DFT results

With DFT-r2SCAN, we obtain for Sc2TcCu in Pmma, no. 51 a ρph(300 K) along the best-conducting direction (r2SCAN, SOC-corrected where applicable) of 26.55 μΩ·cm.